Calculated properties

* ZnC in P63/mmc, Ni substituting for Zn, 6.25% Ni: rVV10 density of states within about 0.4 eV of the Fermi energy 0.190 states/eV per atom
* full-Heusler Co₂FeSi, substitutional Pb on the Si site (Pb_Si), 1 out of 8: optB88-vdW density of states within about 0.4 eV of the Fermi energy 1.127 states/eV per atom, spin polarization around the Fermi energy -64.88 %, net spin magnetisation per cell 41.87 Bohr magnetons, maximum local spin moment 2.718 Bohr magnetons
* MgY2ScC in P4/mmm: DFT-LDA density of states within about 0.4 eV of the Fermi energy 0.950 states/eV per atom
* La₃Cu in #62, substitutional Sr on the La site (Sr_La) (15-fold site), 1 out of 24: HSE density of states within about 0.4 eV of the Fermi energy 0.973 states/eV per atom
* Hf5ZrN5 in C2/m, neutral Hf vacancy (site 3 of 3), 33-atom cell: r²SCAN density of states within about 0.4 eV of the Fermi energy 0.339 states/eV per atom
* ordered MgW₀.₅Mo₀.₅O₃ in #146, substitutional Cl on the O site (Cl_O) (site 2 of 2), 1 out of 24: GGA-PBEsol density of states within about 0.4 eV of the Fermi energy 0.339 states/eV per atom, spin polarization around the Fermi energy -14.91 %, net spin magnetisation per cell 6.94 Bohr magnetons, maximum local spin moment 1.450 Bohr magnetons
* Cu3Sn in P63/mmc, Sc substituting for Sn, 1 in 6: r²SCAN density of states within about 0.4 eV of the Fermi energy 0.299 states/eV per atom
* ordered Hf₂.₅Ti₀.₅Si₂ in #83: DFT-LDA density of states within about 0.4 eV of the Fermi energy 0.737 states/eV per atom
* Ca₅NbN₄F₂ in #38, neutral vacant F site (Va_F), 36-atom host supercell: r2SCAN+SOC density of states within about 0.4 eV of the Fermi energy 0.099 states/eV per atom
* CaMgLa2 in P4/mmm: HSE density of states within about 0.4 eV of the Fermi energy 0.830 states/eV per atom
* Ti2TaCu6 in P6/mmm: GGA-PBEsol density of states within about 0.4 eV of the Fermi energy 0.538 states/eV per atom
* ordered Ta₀.₅Nb₀.₅C in #187, neutral interstitial N atom (Nᵢ), 32-atom host supercell: r²SCAN density of states within about 0.4 eV of the Fermi energy 0.329 states/eV per atom
* CaCu₂O₃ in #59, substitutional Mg on the Ca site (Mg_Ca), 1 out of 8: HSE density of states within about 0.4 eV of the Fermi energy 0.182 states/eV per atom
* WMoPtAl9 in P312: optPBE-vdW density of states within about 0.4 eV of the Fermi energy 0.484 states/eV per atom
* ordered Sn₀.₂₅Ge₀.₆₂₅Si₀.₁₂₅ in #6, neutral vacant Ge site (Va_Ge) (site 5 of 5), 32-atom host supercell: HISS density of states within about 0.4 eV of the Fermi energy 0.143 states/eV per atom
* Hf₂NbSnS₈ in #10, substitutional N on the S site (N_S) (next to 1 Hf and 2 Sn), 1 out of 16: rVV10 density of states within about 0.4 eV of the Fermi energy 0.216 states/eV per atom
* AlB2-type yttrium disilicide, substitutional Ge on the Si site (Ge_Si), 1 out of 16: GGA-PBEsol density of states within about 0.4 eV of the Fermi energy 0.511 states/eV per atom
* ordered Zr₀.₅Ti₀.₅Se₂ in #10: rev-vdW-DF2 (remark: doubtful: the average over energy may be far from the value at the Fermi level itself, and can even change the other way) density of states within about 0.4 eV of the Fermi energy 0.299 states/eV per atom
* TaW₄ in #87, neutral vacant Ta site (Va_Ta), 25-atom host supercell: GGA-PBEsol density of states within about 0.4 eV of the Fermi energy 0.554 states/eV per atom
* Zr4ZnInC2 in Amm2: N12 density of states within about 0.4 eV of the Fermi energy 0.592 states/eV per atom
* MgRuIn₂ in #63: r²SCAN density of states within about 0.4 eV of the Fermi energy 0.383 states/eV per atom
* Ag₃Zn₄Al₂ in #12, neutral vacant Zn site (Va_Zn) (next to 6 Ag, 2 Al and 4 Zn), 36-atom host supercell: HSE03 density of states within about 0.4 eV of the Fermi energy 0.272 states/eV per atom
* In₄Al₂N₃P₃ in #8, neutral vacant N site (Va_N) (2-fold site), 36-atom host supercell: r²SCAN density of states within about 0.4 eV of the Fermi energy 0.129 states/eV per atom
* SrCa₂YPt in #10, substitutional Ba on the Sr site (Ba_Sr), 1 out of 6: GGA-PBEsol density of states within about 0.4 eV of the Fermi energy 0.791 states/eV per atom